{"formula": "gas-phase dissociative electron attachment e⁻ + TaO(OH)(OtBu)2 → Ta(OH)(OtBu)2⁻ + O", "xc": "B2GP-PLYP-D3(BJ)//ωB97X-D3(BJ)", "remark": "not checked against measurements", "thermodynamic threshold (T = 0 K) [eV]": 8.43}
{"formula": "gas-phase DEA of Pt(NH₂)(acac) giving the Pt(NH₂)⁻ anion and a neutral acac radical", "case": "acac: acetylacetonato", "xc": "PBE0-D3(BJ)//ωB97X-D3(BJ)", "remark": "not checked against measurements", "thermodynamic threshold (T = 0 K) [eV]": 2.16}
{"formula": "gas-phase ion-pair formation e⁻ + Zr(GeH3)(NMe2)3 → Zr(NMe2)3⁺ + GeH3⁻ + e⁻", "xc": "r2SCAN-D4//ωB97X-D3(BJ)", "remark": "not checked against measurements", "thermodynamic threshold (T = 0 K) [eV]": 6.36}
{"formula": "gas-phase dissociative electron attachment e⁻ + SbH(iPr)2 → SbH(iPr) + iPr⁻", "xc": "CCSD(T)//ωB97X-D3(BJ)", "remark": "not checked against measurements", "thermodynamic threshold (T = 0 K) [eV]": 2.44}
{"formula": "the gas-phase dissociative ionization e⁻ + Co(vtms)(CO)2(NO) → Co(vtms)(CO)2⁺ + NO + 2 e⁻", "case": "vtms: vinyltrimethylsilane", "xc": "PBE0-D3(BJ)//ωB97X-D3(BJ)", "remark": "not checked against measurements", "thermodynamic threshold (T = 0 K) [eV]": 8.01}
{"formula": "gas-phase dissociative electron attachment e⁻ + NbCl4(OtBu) → NbCl3(OtBu) + Cl⁻", "xc": "PBE0-D3(BJ)//ωB97X-D3(BJ)", "remark": "not checked against measurements", "thermodynamic threshold (T = 0 K) [eV]": -0.31}
{"formula": "the gas-phase dissociative electron attachment e⁻ + Sb(tBu)Cl2 → SbCl2 + tBu⁻", "xc": "B2GP-PLYP-D3(BJ)//ωB97X-D3(BJ)", "remark": "not checked against measurements", "thermodynamic threshold (T = 0 K) [eV]": 2.41}
{"formula": "gas-phase dissociative ionization e⁻ + MgCp2(OH2) → MgCp2⁺ + H2O + 2 e⁻", "xc": "ωB97M-V//ωB97X-D3(BJ)", "remark": "not checked against measurements", "thermodynamic threshold (T = 0 K) [eV]": 8.25}
{"formula": "gas-phase dissociative ionization e⁻ + Co(CO)2(NO)(thf) → Co(CO)2(thf) + NO⁺ + 2 e⁻", "case": "thf: tetrahydrofuran", "xc": "ωB97M-V//ωB97X-D3(BJ)", "remark": "not checked against measurements; far from the other functionals; spin-contaminated", "thermodynamic threshold (T = 0 K) [eV]": 11.07}
{"formula": "gas-phase dissociative electron attachment e⁻ + ZrH(vinyl)3 → Zr(vinyl)3 + H⁻", "xc": "r2SCAN-D4//ωB97X-D3(BJ)", "remark": "not checked against measurements", "thermodynamic threshold (T = 0 K) [eV]": 2.21}
{"formula": "gas-phase dissociative electron attachment e⁻ + Hf(OMe)4(SMe2) → Hf(OMe)4⁻ + Me2S", "xc": "B2GP-PLYP-D3(BJ)//ωB97X-D3(BJ)", "remark": "not checked against measurements", "thermodynamic threshold (T = 0 K) [eV]": 1.31}
{"formula": "gas-phase dissociative electron attachment e⁻ + RhH(chd) → RhH⁻ + chd", "case": "chd: 1,3-cyclohexadiene", "xc": "CCSD(T)//ωB97X-D3(BJ)", "remark": "not checked against measurements; some of this molecule's thresholds have a large triples correction; spin-contaminated", "thermodynamic threshold (T = 0 K) [eV]": 1.40}
{"formula": "gas-phase ion-pair formation e⁻ + GeMe2(iPr) → GeMe(iPr)⁺ + CH3⁻ + e⁻", "xc": "CCSD(T)//ωB97X-D3(BJ)", "remark": "not checked against measurements", "thermodynamic threshold (T = 0 K) [eV]": 9.71}
{"formula": "gas-phase dissociative ionization e⁻ + Fe(cod) → Fe⁺ + cod + 2 e⁻", "case": "cod: 1,5-cyclooctadiene", "xc": "PBE0-D3(BJ)//ωB97X-D3(BJ)", "remark": "not checked against measurements; a ground state's spin is unsure", "thermodynamic threshold (T = 0 K) [eV]": 8.74}
{"formula": "gas-phase ion-pair formation e⁻ + MgCp(CF3) → MgCp⁺ + CF3⁻ + e⁻", "xc": "PBE0-D3(BJ)//ωB97X-D3(BJ)", "remark": "not checked against measurements", "thermodynamic threshold (T = 0 K) [eV]": 7.87}
{"formula": "gas-phase dissociative electron attachment e⁻ + NbO(OH)(OiPr)2 → Nb(OH)(OiPr)2⁻ + O", "xc": "PBE0-D3(BJ)//ωB97X-D3(BJ)", "remark": "not checked against measurements", "thermodynamic threshold (T = 0 K) [eV]": 7.47}
{"formula": "the gas-phase dissociative ionization e⁻ + Cr(CO)4(NH3) → Cr(CO)4 + NH3⁺ + 2 e⁻", "xc": "B2GP-PLYP-D3(BJ)//ωB97X-D3(BJ)", "remark": "not checked against measurements", "thermodynamic threshold (T = 0 K) [eV]": 11.63}
{"formula": "the gas-phase dissociative electron attachment e⁻ + PdH(hfac) → Pd(hfac) + H⁻", "case": "hfac: hexafluoroacetylacetonato", "xc": "B2GP-PLYP-D3(BJ)//ωB97X-D3(BJ)", "remark": "not checked against measurements", "thermodynamic threshold (T = 0 K) [eV]": 1.60}
{"formula": "gas-phase ion-pair formation e⁻ + As(NH2)(NHtBu)2 → As(NH2)(NHtBu)⁻ + NHtBu⁺ (rearranged) + e⁻", "xc": "PBE0-D3(BJ)//ωB97X-D3(BJ)", "remark": "not checked against measurements", "thermodynamic threshold (T = 0 K) [eV]": 6.93}
{"formula": "gas-phase dissociative ionization e⁻ + MoCl2(PMe3) → MoCl2⁺ + PMe3 + 2 e⁻", "xc": "CCSD(T)//ωB97X-D3(BJ)", "remark": "not checked against measurements", "thermodynamic threshold (T = 0 K) [eV]": 10.43}
{"formula": "gas-phase dissociative ionization e⁻ + Ir(NMe2)2 → Ir(NMe2) + NMe2⁺ (rearranged) + 2 e⁻", "xc": "PBE0-D3(BJ)//ωB97X-D3(BJ)", "remark": "not checked against measurements", "thermodynamic threshold (T = 0 K) [eV]": 9.25}
{"formula": "gas-phase dissociative ionization e⁻ + PtCl2(cod) → PtCl2 + cod⁺ + 2 e⁻", "case": "cod: 1,5-cyclooctadiene", "xc": "PBE0-D3(BJ)//ωB97X-D3(BJ)", "remark": "not checked against measurements", "thermodynamic threshold (T = 0 K) [eV]": 11.77}
{"formula": "the gas-phase dissociative electron attachment e⁻ + NbPhCl4 → NbCl4⁻ + Ph", "xc": "B2GP-PLYP-D3(BJ)//ωB97X-D3(BJ)", "remark": "not checked against measurements", "thermodynamic threshold (T = 0 K) [eV]": -0.13}
{"formula": "gas-phase ion-pair dissociation e⁻ + AlCl(NiPr₂) → Al(NiPr₂)⁺ + Cl⁻ + e⁻", "xc": "CCSD(T)//ωB97X-D3(BJ)", "remark": "not checked against measurements", "thermodynamic threshold (T = 0 K) [eV]": 7.27}
{"formula": "gas-phase dissociative ionization e⁻ + AlCl(SMe) → AlCl + SMe⁺ (rearranged) + 2 e⁻", "xc": "r2SCAN-D4//ωB97X-D3(BJ)", "remark": "not checked against measurements", "thermodynamic threshold (T = 0 K) [eV]": 10.02}
{"formula": "gas-phase dissociative electron attachment e⁻ + Sc(NEtMe)2(OH) → Sc(NEtMe)(OH) + NEtMe⁻", "xc": "PBE0-D3(BJ)//ωB97X-D3(BJ)", "remark": "not checked against measurements", "thermodynamic threshold (T = 0 K) [eV]": 3.05}
{"formula": "the gas-phase dissociative electron attachment e⁻ + Co(NH2)(iPr-amd) → Co(NH2)⁻ + iPr-amd", "case": "iPr-amd: N,N'-diisopropylacetamidinato", "xc": "ωB97M-V//ωB97X-D3(BJ)", "remark": "not checked against measurements", "thermodynamic threshold (T = 0 K) [eV]": 3.08}
{"formula": "the gas-phase dissociative electron attachment e⁻ + MoF2Cl4 → MoFCl4⁻ + F", "xc": "CCSD(T)//ωB97X-D3(BJ)", "remark": "not checked against measurements; some of this molecule's thresholds have a large triples correction", "thermodynamic threshold (T = 0 K) [eV]": -1.18}
{"formula": "gas-phase ion-pair formation e⁻ + La(NMe2)2(OH) → La(NMe2)2⁺ + OH⁻ + e⁻", "xc": "CCSD(T)//ωB97X-D3(BJ)", "remark": "not checked against measurements", "thermodynamic threshold (T = 0 K) [eV]": 8.01}
{"formula": "the gas-phase dissociative electron attachment e⁻ + Hf(vinyl)(NMe2)3 → Hf(vinyl)(NMe2)2⁻ + NMe2", "xc": "PBE0-D3(BJ)//ωB97X-D3(BJ)", "remark": "not checked against measurements", "thermodynamic threshold (T = 0 K) [eV]": 3.94}
{"formula": "the gas-phase dissociative electron attachment e⁻ + Pd(NH2)(hfac) → Pd(NH2)⁻ + hfac", "case": "hfac: hexafluoroacetylacetonato", "xc": "r2SCAN-D4//ωB97X-D3(BJ)", "remark": "not checked against measurements", "thermodynamic threshold (T = 0 K) [eV]": 2.23}
{"formula": "gas-phase ion-pair formation e⁻ + SbH2(SMe) → SbH2⁻ + SMe⁺ (rearranged) + e⁻", "xc": "PBE0-D3(BJ)//ωB97X-D3(BJ)", "remark": "not checked against measurements", "thermodynamic threshold (T = 0 K) [eV]": 9.06}